Computed values

[r²SCAN] ZrTaN (P4/nmm), face: (0 0 1): γ_(001) for the most stable termination = 1.48 J/m^2, work function of the most stable (001) termination = 1.98 eV